First-principles data

| compound | symmetry | system | theory | remark | result |
|---|---|---|---|---|---|
| the gas-phase dissociative electron attachment e⁻ + SiI2 → SiI + I⁻ | - | - | r²SCAN-D4//ωB97X-D3(BJ) | not checked against measurements | 0 K thermochemical threshold energy -0.16 eV |
| gas-phase release of a singly charged iodine cation from CH2FI⁺ to form CH2F | - | - | ωB97M-V//ωB97X-D3(BJ) | not checked against measurements | 0 K dissociation energy 2.88 eV |
| gaseous PF2⁻ | - | anion of: phosphorus difluoride | ωB97M-V//ωB97X-D3(BJ) | - | ground-state 2S + 1 value 1 |
| O loss from CH3C(O)2CHC(CH3)O* to give acac* + O* on Ru(10-11) | - | acac: acetylacetonate | harmonic transition-state theory on optB88-vdW//rev-vdW-DF2 | the same calculation in rev-vdW-DF2 missed its lab check on barriers | log10 of the rate constant of the forward reaction in s⁻¹ at 200 °C 11.2; log10 of the rate constant of the forward reaction in s⁻¹ at 300 °C 11.6; log10 of the rate constant of the forward reaction in s⁻¹ at 400 °C 11.9; log10 of the reverse rate constant in s⁻¹ at 300 °C, per site at unit coverages 2.7 |
| gaseous Rh(CNMe)⁻ | - | singlet, anion of: (methyl isocyanide)rhodium | ωB97M-V//ωB97X-D3(BJ) | - | singlet–triplet electronic energy gap (ET − ES) 0.55 eV |
| amorphous phase of In-Ga-Zn-O with 4:2:3 cation stoichiometry | - | Ga atom (bonded to 4 O at 1.80 to 1.86 Å), defect-free, quenched sample 5 | LAK on r²SCAN geometries | such values missed their lab check; a learned potential made the glass | nuclear quadrupole coupling constant C_Q of ⁷¹Ga 10.0 MHz |
| a-InGaZnO4 | - | Ga atom (bonded to 5 O; to 4 O without the defect; 2.45 Å from the defect) at interstitial H (charge -1; as a hydroxyl; nearest metals Ga at 2.4 Å, Ga at 2.4 Å, Zn at 2.6 Å, Zn at 3.1 Å and Zn at 3.1 Å) | r2SCAN | not checked against measurements; a learned potential made the glass; metals trap two of the electrons, and in HSE06 such forms are almost never as stable as charge +1; includes a lasting rearrangement of the glass; without the cell's charged background, about 0.2 eV higher per unit of positive charge; with the core hole its sign may differ | initial-state chemical shift of the Ga 1s binding energy from its mean in the defect-free film -0.41 eV; Ga 1s binding energy shift without final-state effects, relative to the same atom in the absence of the defect -0.51 eV |
| BH2N(C(CH3)(NCH3))(CH3) on Cu(111) | - | - | RPBE//rev-vdW-DF2 | the same calculation in rev-vdW-DF2 missed its lab check | adsorption energy, with more negative values meaning stronger binding 0.42 eV; energy of formation from BH3(g), NH3(g), CH4(g) and H2(g) 4.47 eV |
| SiO2 (amorphous, 4.1 surface OH per nm²) | - | O atom (in a molecule with no bond to the surface; bonded to C; accepting 2 H bonds from O) of intact adsorbed acetic acid, coverage 0.69 per nm² | PBEsol ΔSCF on r²SCAN+rVV10 geometries | its lab check passed, but had no case like this; one small patch, and a learned potential made the glass; the surface is metastable, as it has a lower form | O 1s BE (vs. E_vac of the adsorbate-free surface, one-point calibration to experiment) 538.38 eV; O 1s binding energy shift relative to the substrate peak 0.22 eV |
| amorphous TiO2 with 4.1 OH per nm² | - | tricarbonyl(trimethylenemethane)ruthenium adsorbed on a full inhibitor layer of butylphosphonic acid (bound by BuPO3H2 + OH* → PC4H10O3* + H2O; 3.4 per nm²), 1.46 nm² cell, gas at 10 Pa | transition-state theory on HSE06-D3(BJ)//r²SCAN+rVV10 | not checked against measurements; one patch of a glass that a learned potential made; with estimated vibrations | log10(θ) at adsorption-desorption equilibrium for the intact molecule, 250 °C, reactions ignored -7.2 |
| Ag at the coincidence interface of Cu(111) with Ti-terminated TiN(111) | - | one solute atom per 0.66 nm², matched at 4:3 surface cells, rotated by 30°, TiN strained by -2.4% and -2.4% | RPBE | the same calculation in r2SCAN missed its lab check; an idealized interface, with no sites tried inside the TiN; the conductor would break within itself first | solute-induced change in the work of separation per solute atom in the Rice-Wang model, solute on the Cu side after fracture (negative = embrittling) -0.41 eV |
| [Ru(C2H5O7P2)(H2O)4] in aqueous solution | - | octahedral, doublet, ligand bound by 2 phosphoryl O, protonated at alcohol O and phosphoryl O; ligand, in any protonation state: 1-hydroxyethane-1,1-diphosphonate | ωB97M-V/SMD//B3LYP-D4 with no outer waters | - | intrinsic atomic orbital partial charge on ruthenium 1.37 e; intrinsic atomic orbital charge on the 1-hydroxyethane-1,1-diphosphonate ligand -2.03 e; IAO charge per coordinated H2O (avg.) 0.17 e; IAO charge on the most positive H 0.449 e; spin population ρs(Ru) 0.90 |
| O overlayer of adatoms on Si-terminated Mo3Si(110) | - | 1.35 nm² cell | rev-vdW-DF2 | the surface itself rearranges; lies above a mixture of thinner and denser layers in rev-vdW-DF2 | eΦ at an adsorbate coverage of 17.7 per nm² 5.92 eV; mean Bader partial charge summed over each adsorbate, at 17.7 adsorbates per square nanometer -1.35 e |
| gas-phase protolysis MoH2Cp2 + HCOOH → MoH(HCOO)Cp2 + H2 | - | - | ωB97M-V//ωB97X-D3(BJ) | this method missed its lab check on activation energies | enthalpic barrier at 298 K from infinitely separated reactants along the singlet reaction path 133.8 kJ/mol |
| initially bare amorphous HfO2, after replacing 7.5 O per nm² by 2 F each | - | 1.20 nm² cell | RPBE//r²SCAN+rVV10 | a rebuilt layer, which a real surface needn't reach; one patch of a glass that a learned potential made; the slab may be too thin | shift of the vacuum level from the unmodified surface, relative to the potential deep in the slab 1.57 eV |
| O-doped Ru(0001)/bcc Ta(110) coincidence interface | - | one solute atom per 0.76 nm², matched at 6:5 surface cells, rotated by 19.5°, Ta strained by 0.2% and -1.8% | PBEsol | not checked against measurements; an idealized interface, with no sites tried inside the Ta | minimum segregation energy over all sites, relative to an interstitial site in bulk Ru (negative if bound) -4.76 eV |
| tetragonal TiAl3 | I4/mmm | Ga(Ti) | RPBE on r²SCAN geometries | not checked against measurements | defect formation energy of dissolved Ga, chemical potentials fixed by bulk Ga and bulk Ti 2.31 eV |
| orthorhombic CaZn2 | Imma | r2SCAN structure, axes a < b < c | LAK | - | Sharvin conductance per unit area through the (111) plane 0.505 ×10¹⁵ S/m² |
| polar orthorhombic (Pca21) Hf0.5Zr0.5O2 with Al on 3.12% of the cation sites, Y on 3.12% of the cation sites and compensating vacancies on 1.56% of the O sites | - | stress-free, one quasi-random Hf15Zr15AlYO63 cell, uniform polarization reversal through the tetragonal structure | r²SCAN+rVV10 | not checked against measurements | activation barrier for ferroelectric switching 41.2 meV per formula unit; energy of the polarization-reversed state with respect to the starting state, for a fixed dopant arrangement 12.0 meV per formula unit; c-axis spontaneous polarization, half the polarization change on switching 47.3 μC cm⁻² |
| sublimation Zn2(C10H24N3O)2(Me)2(s) → Zn2(C10H24N3O)2(Me)2(g) (C10H24N3O has SMILES CN(C)CC([O-])(CN(C)C)CN(C)C) | - | molecular crystal, space group P21/c, 2 formula units per primitive cell | rev-vdW-DF2 | this method missed its lab check on differences between like compounds; probably too high, as the crystal has no thermal expansion or disorder | entropy change on sublimation at 298 K and 1 bar 284 J/(mol K) |
| pristine MgO (100) facet | - | C atom (bonded to 3 H and Ga; one of 3 alike) of intact adsorbed GaMe3, coverage 0.71 per nm² | r²SCAN+rVV10 | - | minimum C–H bond length 1.09 Å; C-H bond length (max) 1.10 Å; bond distance R(C–Ga) 1.99 Å; perpendicular height above the outermost heavy atom of the adsorbate-free substrate 2.8 Å |
| adlayer of CoCp on Al/Co-terminated CoAl(110) | - | 1.6 nm² cell | optB88-vdW//rev-vdW-DF2 | not checked against measurements; a forced packing, past saturation; the program warned about an electronic state | ΔEf per adsorbate at 5.0 nm^-2 vs. Co(s), CH4(g), H2(g), mean 5.91 eV |
| amorphous In-Ga-Zn oxide (In:Ga:Zn = 1:1:2) | - | Ga atom (bonded to 4 O; 2.93 Å from the defect) at an O vacancy holding one H (charge +1; as H on metal; the missing O was bonded to 1 In, 1 Ga and 2 Zn; nearest metals Zn at 1.9 Å, Zn at 1.9 Å, In at 2.3 Å, Ga at 2.9 Å and Ga at 3.6 Å) | r2SCAN | such values missed their lab check; a learned potential made the glass | nuclear quadrupole coupling constant C_Q of ⁷¹Ga 32.0 MHz; asymmetry parameter of the nuclear quadrupole interaction 0.30 |
| clean GaN(000-1)-(2×2) surface with Ga adatoms | - | reaction AlCl3(g) → AlCl2* + Cl* (dissociative adsorption; AlCl2 goes to the N rest atom and Cl to the Ga adatom) at an adatom and the nearest rest atom (bare Ga and bare N), 1.05 nm² cell | r²SCAN+rVV10 | - | d(Al–N) at the TS (bond formed) 1.79 Å; d(Cl–Ga) at the TS (bond formed) 2.16 Å; d(Al–Cl) at the TS (bond cleaved) 3.82 Å; νi(TS), lower bound 68 cm^-1 |
| monoclinic Ga2O3 | - | V(Ga)–H(i) center, in its lowest form at each charge | r2SCAN | not checked against measurements | V_rel (q = -2, EF = VBM) -0.2 Å^3; trace of the relaxation volume tensor for q = -2, EF at the CBM -14.6 Å^3; strain derivative of the defect formation energy, dE_f/dε, for biaxial tension in the (001) plane, q = -2, EF at the VBM 148 meV/%; dE_f/dε (uniaxial stress ∥ [100], tensile ε > 0, q = -2, EF = E_VBM) -58 meV/% |
| breaking of the Al–O bond in the Al2O3 model compound Al(OH)2(H2O)-OAl(OH)2(H2O) by the HO2⁻ ion (its O–O bond remaining unbroken) under aqueous conditions | - | 3 further explicit waters, etchant at 1 mol/L, a path on which the metal first binds the new group | ωB97M-V/SMD//B3LYP-D4 | this method missed its lab check; the change with temperature is unreliable; the metal has fewer neighbors than in many solids, so may react far more easily than its film; the metal may hold too few waters; ωB97M-V's barriers on metals are below measured ones; forms with a further bridge, which can be much lower, were left out | Gibbs energy of activation at 80 °C taken as the largest increase from the reactants or any preceding minimum 50.1 kJ/mol; lg(k/s⁻¹) per bond from Eyring theory at 80 °C and c(etchant) = 1 mol/L 5.5 |
| gas-phase DEA reaction Al(CF3)Cl2 + e⁻ → Al(CF3)Cl + Cl⁻ | - | - | B2GP-PLYP-D3(BJ)//ωB97X-D3(BJ) | not checked against measurements | 0 K thermochemical threshold energy 1.42 eV |
| monoclinic Al8Mo3 | C2/m | (101) top surface, current in that plane and perpendicular to [010], single crystal with fully diffuse surfaces | r²SCAN + a Boltzmann size-effect model | not checked against measurements; its bulk resistivity comes from a calculation that missed its lab check; it has a gap in HSE06, so may be no metal | ρ_film (5 nm, 295 K) 751 μΩ·cm; ρ_film (10 nm, 295 K) 530 μΩ·cm; ρ_film (20 nm, 295 K) 395 μΩ·cm |
| hexagonal Rh6Sn5B2 | P-62m | r2SCAN structure | r²SCAN + Boltzmann transport with a constant mean free path | not checked against measurements | orbital MR (B ⊥ I, Bλ = 100 T nm, three-axis average) 3.6 %; orbital MR (B ⊥ I, Bλ = 1000 T nm, three-axis average) 81 %; ordinary (orbital) longitudinal magnetoresistance averaged over three axes at a field–mean-free-path product of 100 T nm 1.9 %; ordinary (orbital) longitudinal magnetoresistance averaged over three axes at a field–mean-free-path product of 1000 T nm 19 % |
| the gas-phase dissociative electron attachment e⁻ + GaCl3(NMe3) → GaCl2(NMe3)⁻ + Cl | - | - | PBE0-D3(BJ)//ωB97X-D3(BJ) | not checked against measurements | 0 K thermochemical threshold energy 2.32 eV |
| bare Rh(111) slab | - | Mo atom (in ClMoO2; bonded to 2 O and Cl, and to Rh of the surface) of the adsorbed product of the step MoO2Cl2 → MoO2Cl* + Cl*, coverage 1.01 per nm² | PBEsol ΔSCF on r²SCAN+rVV10 geometries | not checked against measurements; the product may have lower forms; less sure for a transition metal in a compound | ΔBE(Mo 3d5/2) vs. Mo bonded to 2 O and 2 Cl in MoO2Cl2(g) after adding Φ of the adsorbate-free surface -4.47 eV |
| Mo(110) (clean surface) | - | diethyl sulfide adsorbed, 1.12 nm² cell | rev-vdW-DF2//r²SCAN+rVV10 | this method missed its lab check on desorption | molecular E_ads, negative for exothermic adsorption -2.13 eV |